Simulation summary

| Compound | System | Method | Remark | Minimum Si–As interatomic distance in charge state +4 [Å] | Minimum Si–As interatomic distance in charge state -2 [Å] |
|---|---|---|---|---|---|
| Al1 As1 | Si_i | HSE06 hybrid DFT | the guest may have taken a host atom's site | 2.37 | 2.29 |